Simulation summary

a-SiO2 with 4.1 OH/nm², reaction O-H* + O-SiF3* → (O)2SiF2* + HF (later ligand exchange; following O-H* + SiF4 → O-SiF3* + HF; the grafted Si is bonded to one O of the surface), 1.45 nm² surface cell
functional: transition-state theory on HSE06-D3(BJ)//r2SCAN+rVV10
remark: r2SCAN+rVV10 missed its lab check on barriers; a higher saddle may lie on the way; one patch of a glass that a learned potential made
log10 of the rate constant in s⁻¹ at 100 °C: -1.0
log10 of the rate constant in s⁻¹ at 200 °C: 1.5
log10 of the rate constant in s⁻¹ at 300 °C: 3.1
log10 of the rate constant in s⁻¹ at 400 °C: 4.2

β-Si3N4(0001), surface coverage 6.0 NH2 nm⁻² and 6.0 NH nm⁻², reaction N-ZrCl3* + NH3 + NH3 → N-ZrCl2(NH2)* + NH3·HCl (co-reactant's ligand exchange; following N-H* + ZrCl4 → N-ZrCl3* + HCl; the grafted Zr is bonded to one N and three NH2 of the surface), 1.50 nm² surface cell
functional: transition-state theory on RPBE//r2SCAN+rVV10
remark: r2SCAN+rVV10 missed its lab check on barriers; the products lie above the transition state
log10(k/s⁻¹) from the adsorbed state at 100 °C: -1.2
log10(k/s⁻¹) from the adsorbed state at 200 °C: 1.2
log10(k/s⁻¹) from the adsorbed state at 300 °C: 2.7
log10(k/s⁻¹) from the adsorbed state at 400 °C: 3.8

Si(110) whose top-layer Si atoms each carry one F, etch step (*Si)SiF3 + Cl(g) → *Si• + SiClF3(g) (Cl• breaking the last Si-Si back bond; once the site has reacted with 2 F2), 1.25 nm² surface cell
functional: transition-state theory on HSE06-D3(BJ)//r2SCAN+rVV10
remark: this method missed its lab check on barriers; a barrierless path may exist; semilocal DFT tends to lower or remove radicals' barriers
log10(k/s⁻¹) from the adsorbed state at 25 °C: 4.2

amorphous Al2O3 at zero adsorbate coverage, ligand transfer O* + COF2 → O-COF* + F*, which hands F to a top Al atom (originally bonded to 3 O), 1.11 nm² surface cell
functional: transition-state theory on r2SCAN+rVV10
remark: not checked against measurements; a higher saddle may lie on the way; one patch of a glass that a learned potential made; the saddle covers only a later part of the step
log10(k/s⁻¹) from the adsorbed state at 150 °C: 8.8
log10(k/s⁻¹) from the adsorbed state at 250 °C: 9.5
log10(k/s⁻¹) from the adsorbed state at 350 °C: 9.9